- baddeleyite-type hafnium oxide, lanthanum–copper defect pair (La_Hf–Cu_i), charge -1, spin 1/2, about C1 symmetry, nucleus: Hf with 7 O at 2.03 to 2.29 Å, 4.31 Å from the atom with the most spin: HSE06 hybrid DFT (remark: hardly checked against measurements for such a metal; this charge is never the stable one; the orbital term is left out, and may be large; the isotropic part lacks core polarization) isotropic ¹⁷⁷Hf hyperfine coupling a 46.8 MHz, axial ¹⁷⁷Hf hyperfine coupling b (A∥ = a + 2b) 1.44 MHz